First-principles data

r²SCAN run on InPd₈Zn₂ [Immm] finished: Bader partial charge averaged over Pd sites = -0.23 e, Bader partial charge averaged over Zn sites = 0.51 e, Bader partial charge averaged over In sites = 0.85 e
r²SCAN run on Pd₄Pt₂Sr [I4/mmm] finished: Bader partial charge averaged over Sr sites = 1.39 e, Bader partial charge averaged over Pd sites = -0.17 e, Bader partial charge averaged over Pt sites = -0.35 e
r²SCAN run on Eu2Sn3O8 [C2/m] finished: Bader partial charge averaged over Eu sites = 1.73 e, Bader partial charge averaged over Sn sites = 2.45 e, Bader partial charge averaged over O sites = -1.35 e
r2SCAN+U+rVV10 run on F₃FeO [P-1] finished: Bader partial charge averaged over Fe sites = 2.16 e, Bader partial charge averaged over O sites = 0.00 e, Bader partial charge averaged over F sites = -0.72 e
r2SCAN+rVV10 run on Cl₄KRb₂Tl [P2/m] finished: Bader partial charge averaged over Rb sites = 0.85 e, Bader partial charge averaged over K sites = 0.86 e, Bader partial charge averaged over Tl sites = 0.72 e, Bader partial charge averaged over Cl sites = -0.82 e
r2SCAN+rVV10 run on NbBr2F2 [Immm] finished: Bader partial charge averaged over Nb sites = 2.22 e, Bader partial charge averaged over Br sites = -0.45 e, Bader partial charge averaged over F sites = -0.66 e
r2SCAN+rVV10 run on F₈OSb₂ [C2/m] finished: Bader partial charge averaged over Sb sites = 3.36 e, Bader partial charge averaged over O sites = -1.27 e, Bader partial charge averaged over F sites = -0.68 e
r²SCAN run on C₂Nb₄SiSn [P-6m2] finished: Bader partial charge averaged over Nb sites = 1.32 e, Bader partial charge averaged over Sn sites = -0.66 e, Bader partial charge averaged over Si sites = -0.91 e, Bader partial charge averaged over C sites = -1.85 e
r²SCAN run on TiNiPt2 [I4/mmm] finished: Bader partial charge averaged over Ti sites = 1.64 e, Bader partial charge averaged over Ni sites = 0.04 e, Bader partial charge averaged over Pt sites = -0.84 e
r²SCAN run on Ba₂O₄Y [I4/mmm] finished: Bader partial charge averaged over Ba sites = 1.55 e, Bader partial charge averaged over Y sites = 2.15 e, Bader partial charge averaged over O sites = -1.32 e
r²SCAN run on Ti4In2CN [P-3m1] finished: Bader partial charge averaged over Ti sites = 1.45 e, Bader partial charge averaged over In sites = -0.85 e, Bader partial charge averaged over C sites = -2.12 e, Bader partial charge averaged over N sites = -1.97 e
r2SCAN+rVV10 run on Mo₂Se₄Te₂W [P3m1] finished: Bader partial charge averaged over W sites = 1.19 e, Bader partial charge averaged over Mo sites = 0.85 e, Bader partial charge averaged over Te sites = -0.30 e, Bader partial charge averaged over Se sites = -0.57 e